* amorphous SiO2 with 4.1 OH per 100 Å² of surface, reaction Mo(C6H6)2 → Mo(C6H6)* + C6H6, A = 1.45 nm² per cell: HSE06-D3(BJ)//r2SCAN+rVV10 (remark: r2SCAN+rVV10 missed its lab check on barriers; a lower path may exist; one patch of a glass that a learned potential made; the products lie above the transition state; the slab has a lower form) activation barrier relative to the adsorbed state 1.80 eV
* Si(001)-(2×1)-Cl surface with the in-plane lattice strained −1.5% from its unstrained value, reaction H2(g) + Cl* → H* + HCl(g) (exchange with a surface group; the two bonds swap partners) at a surface Si atom, A = 2.29 nm² per surface cell: ωB97M-V//r2SCAN+rVV10 (remark: not checked against measurements) Ea from the adsorbed state 2.16 eV, transition-state energy relative to the separated reactants 2.12 eV, reverse activation barrier measured from the adsorbed final state 1.55 eV